DFT (r2SCAN) gives a TaTiO$_3$N(111) slab (space group P2$_1$) a specific surface energy of 1.39 J m-2.
DFT (r2SCAN) gives a Lu$_2$LaSi$_6$N$_{11}$(111) slab (space group P4bm) a specific surface energy of 1.74 J m-2.